DFT results

HfPd7P2 (hafnium palladium phosphide) (I4/mmm) by r2SCAN => calculated band gap Eg 0.00 eV
K2Rh2NpSe6 (potassium rhodium neptunium selenide) (C2/m) by r²SCAN+rVV10 => principal EFG component Vzz at the K site -2.87 ×10²¹ V/m², K-site field-gradient asymmetry parameter 0.29, K quadrupolar coupling constant CQ (absolute value) 4.19 MHz, highest NQR transition frequency for K 2.12 MHz, principal EFG component Vzz at the Rh site -0.34 ×10²¹ V/m², Rh-site field-gradient asymmetry parameter 0.38
KTlMnBr4 (potassium thallium manganese bromide) (P21/m) by r²SCAN+U+rVV10 shifted to the HSE06 gap => refractive index n (λ → ∞) 1.87, high-frequency dielectric constant 3.50, 589 nm refractive index 1.92, long-wavelength Δn 0.051, birefringence value (Δn) at λ = 589 nm 0.057, Abbe no. 24
intermetallic Cu5Ga (P-62m) by r2SCAN => shear modulus G 50.4 GPa, Young's modulus E 136 GPa, Poisson's coefficient ν 0.35, ρ 9.03 g/cc, bulk modulus 155 GPa, universal anisotropy factor AU 0.44
Y4GaAsS2 (P2/m) by r2SCAN => partial DOS of Y 4d states at EF per eV and Y atom 0.27, partial DOS of Ga 4s states at EF per eV and Ga atom 0.002, partial DOS of Ga 4p states at EF per eV and Ga atom 0.34, partial DOS of As 4s states at EF per eV and As atom 0.001, partial DOS of As 4p states at EF per eV and As atom 0.073, partial DOS of S 3p states at EF per eV and S atom 0.039
intermetallic Hf4TaZn3 (P4/mmm) by r2SCAN => partial DOS of Hf 5d states at EF per eV and Hf atom 0.80, partial DOS of Ta 5d states at EF per eV and Ta atom 0.92, partial DOS of Zn 3d states at EF per eV and Zn atom 0.015
BaSm2PtO5 (barium samarium platinum oxide) (P4/mbm) by r2SCAN => average partial charge on barium by Bader partitioning 1.55 e, average partial charge on samarium by Bader partitioning 2.15 e, average partial charge on platinum by Bader partitioning 0.70 e, average partial charge on oxygen by Bader partitioning -1.31 e
Sr2PdAuN (strontium palladium gold nitride) (P4/mmm) by r2SCAN => average partial charge on strontium by Bader partitioning 1.41 e, average partial charge on palladium by Bader partitioning -0.22 e, average partial charge on gold by Bader partitioning -1.20 e, average partial charge on nitrogen by Bader partitioning -1.41 e